Simulation summary

| formula | symmetry | method | result |
|---|---|---|---|
| cubic Ti6ZnIn | Pm-3 | DFT (r2SCAN) | quadrupole coupling size (Zn) 0.584 MHz; highest NQR line (Zn) 0.159 MHz; field gradient Vzz (In) 0.06 ×10²¹ V/m²; field gradient's asymmetry (In) 0.38; quadrupole coupling size (In) 1.09 MHz; highest NQR line (In) 0.180 MHz |
| rhombohedral NaCo(CO3)2 | R-3 | r2SCAN+U | quadrupole coupling size (O) 7.83 MHz; highest NQR line (O) 2.11 MHz |
| Ba2LaCu6 | P6/mmm | DFT (r2SCAN) | quadrupole coupling size (La) 40.7 MHz; highest NQR line (La) 8.72 MHz; field gradient Vzz (Cu) 4.88 ×10²¹ V/m²; field gradient's asymmetry (Cu) 0.21; quadrupole coupling size (Cu) 25.9 MHz; highest NQR line (Cu) 13.1 MHz |
| orthorhombic CsMg2Zn2P3 | Pmmm | DFT (r2SCAN) | quadrupole coupling size (Mg) 6.36 MHz; highest NQR line (Mg) 1.81 MHz; field gradient Vzz (Zn) -8.56 ×10²¹ V/m²; field gradient's asymmetry (Zn) 0.21; quadrupole coupling size (Zn) 25.3 MHz; highest NQR line (Zn) 7.51 MHz |
| trigonal NaZnGaF6 | P-31c | DFT (r2SCAN) | quadrupole coupling size (Zn) 6.46 MHz; highest NQR line (Zn) 1.94 MHz; field gradient Vzz (Ga) 1.35 ×10²¹ V/m²; field gradient's asymmetry (Ga) 0.00; quadrupole coupling size (Ga) 5.60 MHz; highest NQR line (Ga) 2.80 MHz |
| hexagonal ScHf3 | P6_3/mmc | DFT (r2SCAN) | quadrupole coupling size (Hf) 939 MHz; highest NQR line (Hf) 194 MHz |
| tetragonal MgRu2O6 | P4_2/mnm | DFT (r2SCAN) | quadrupole coupling size (Ru) 31.6 MHz; highest NQR line (Ru) 9.00 MHz |
| C5H12ClN | P21/c | r2SCAN+rVV10 | quadrupole coupling size (Cl) 6.66 MHz; highest NQR line (Cl) 3.40 MHz |
| orthorhombic ScNiRhPd | Pmmm | DFT (r2SCAN) | quadrupole coupling size (Ni) 8.34 MHz; highest NQR line (Ni) 4.21 MHz; field gradient Vzz (Rh) -6.69 ×10²¹ V/m²; field gradient's asymmetry (Rh) 0.12; field gradient Vzz (Pd) -7.49 ×10²¹ V/m²; field gradient's asymmetry (Pd) 0.47 |
| hexagonal ordered Hf0.25Ti0.75 | P6_3/mmc | DFT (r2SCAN) | quadrupole coupling size (Ti) 11.5 MHz; highest NQR line (Ti) 2.45 MHz |
| monoclinic Pd8Ga2As | C2/m | DFT (r2SCAN) | quadrupole coupling size (As) 22.1 MHz; highest NQR line (As) 12.0 MHz |
| tetragonal VNi9Zn2 | P4/mmm | DFT (r2SCAN) | quadrupole coupling size (Zn) 0.456 MHz; highest NQR line (Zn) 0.137 MHz |
| tetragonal Pd2ZnAl3 | P4/mmm | DFT (r2SCAN) | quadrupole coupling size (Zn) 10.6 MHz; highest NQR line (Zn) 3.17 MHz |
| triclinic LiMgInMo3O12 | P-1 | DFT (r2SCAN) | quadrupole coupling size (Mg) 2.99 MHz; highest NQR line (Mg) 0.850 MHz; field gradient Vzz (In) -4.10 ×10²¹ V/m²; field gradient's asymmetry (In) 0.92; quadrupole coupling size (In) 76.5 MHz; highest NQR line (In) 11.8 MHz |
| Rh4CuGe2 | R-3m | DFT (r2SCAN) | quadrupole coupling size (Ge) 3.22 MHz; highest NQR line (Ge) 0.537 MHz |
| trigonal Cs2LaLuS4 | P-3m1 | r2SCAN+rVV10 | quadrupole coupling size (La) 11.4 MHz; highest NQR line (La) 2.44 MHz; field gradient Vzz (Lu) 9.06 ×10²¹ V/m²; field gradient's asymmetry (Lu) 0.00; quadrupole coupling size (Lu) 764 MHz; highest NQR line (Lu) 164 MHz |
| PtAl4Ge | P4/mmm | DFT (r2SCAN) | quadrupole coupling size (Ge) 21.0 MHz; highest NQR line (Ge) 3.50 MHz |
| tetragonal Sr2MgAg4Ge3 | P-4m2 | DFT (r2SCAN) | quadrupole coupling size (Mg) 2.84 MHz; highest NQR line (Mg) 0.851 MHz |
| monoclinic Na3Sc2TiTe6 | C2/m | r2SCAN+rVV10 | quadrupole coupling size (Ti) 43.5 MHz; highest NQR line (Ti) 9.25 MHz |
| monoclinic Ca4InGe | C2/c | DFT (r2SCAN) | quadrupole coupling size (Ge) 78.7 MHz; highest NQR line (Ge) 13.1 MHz |
| hexagonal ordered Rb2.5Na0.5Bi | P6_3/mmc | r2SCAN+rVV10 | quadrupole coupling size (Bi) 95.3 MHz; highest NQR line (Bi) 15.9 MHz |
| orthorhombic Cu2AsO5 | Cmcm | DFT (r2SCAN) | quadrupole coupling size (As) 134 MHz; highest NQR line (As) 67.2 MHz |
| cubic Rb2NbCl6 | Fm-3m | r2SCAN+rVV10 | quadrupole coupling size (Nb) 111 MHz; highest NQR line (Nb) 18.4 MHz; field gradient Vzz (Cl) 6.52 ×10²¹ V/m²; field gradient's asymmetry (Cl) 0.47; quadrupole coupling size (Cl) 12.9 MHz; highest NQR line (Cl) 6.67 MHz |
| monoclinic C6H12CaO12Zn | C2/c | r2SCAN+rVV10 | quadrupole coupling size (Zn) 7.57 MHz; highest NQR line (Zn) 2.26 MHz |
| tetragonal V2CrB2 | P4/mbm | DFT (r2SCAN) | quadrupole coupling size (Cr) 5.17 MHz; highest NQR line (Cr) 2.59 MHz; field gradient Vzz (B) 0.18 ×10²¹ V/m²; field gradient's asymmetry (B) 0.69; quadrupole coupling size (B) 0.178 MHz; highest NQR line (B) 0.096 MHz |
| tetragonal EuAu2Ge2 | I4/mmm | DFT (r2SCAN) | quadrupole coupling size (Ge) 16.1 MHz; highest NQR line (Ge) 2.69 MHz |
| tetragonal LaRuGe | I4/mmm | DFT (r2SCAN) | quadrupole coupling size (Ru) 32.3 MHz; highest NQR line (Ru) 9.70 MHz; field gradient Vzz (Ge) 3.47 ×10²¹ V/m²; field gradient's asymmetry (Ge) 0.00; quadrupole coupling size (Ge) 16.5 MHz; highest NQR line (Ge) 2.74 MHz |
| SrLaIn | P63/mmc | DFT (r2SCAN) | quadrupole coupling size (La) 19.2 MHz; highest NQR line (La) 4.11 MHz; field gradient Vzz (In) 1.94 ×10²¹ V/m²; field gradient's asymmetry (In) 0.00; quadrupole coupling size (In) 36.3 MHz; highest NQR line (In) 6.04 MHz |
| monoclinic CrSbO5 | C2/c | r2SCAN+U | quadrupole coupling size (Sb) 176 MHz; highest NQR line (Sb) 51.3 MHz |
| tetragonal CaNiGe | P4/nmm | DFT (r2SCAN) | quadrupole coupling size (Ni) 1.29 MHz; highest NQR line (Ni) 0.643 MHz; field gradient Vzz (Ge) 1.81 ×10²¹ V/m²; field gradient's asymmetry (Ge) 0.00; quadrupole coupling size (Ge) 8.58 MHz; highest NQR line (Ge) 1.43 MHz |
| Ti3InN | Cmcm | DFT (r2SCAN) | quadrupole coupling size (N) 0.466 MHz; highest NQR line (N) 0.368 MHz |
| Ru3Ga2Ge | Cmmm | DFT (r2SCAN) | quadrupole coupling size (Ge) 11.7 MHz; highest NQR line (Ge) 1.94 MHz |